{"formula": "Si-I", "case": "pair made of a substitutional Ga impurity and a substitutional Ga impurity, N↑ − N↓ equivalent to 1 μB at q = -1 and 0 μB at q = -2", "xc": "HISS", "remark": "the pair isn't bound at some charges; this method missed its lab check", "(-/2-) thermodynamic transition level above the valence band edge [eV]": 1.11, "(-/2-) thermodynamic transition level below the conduction band edge [eV]": 0.31}
{"formula": "4H-SiC", "sg": "P63mc, No. 186", "case": "pair made of a N-for-C substitution and an As-for-Si substitution, charge-state-specific ground-state geometry", "xc": "DD-r2SCAN", "remark": "the pair may not be bound; not checked against measurements", "(2+/+) thermodynamic transition level above the valence band edge [eV]": 1.84, "shift per unit pressure of the (+2/+1) defect level measured from the valence band edge, ET − EV [meV/GPa]": 21, "rate of change with pressure of EC − ET for the (+2/+1) level [meV/GPa]": -18}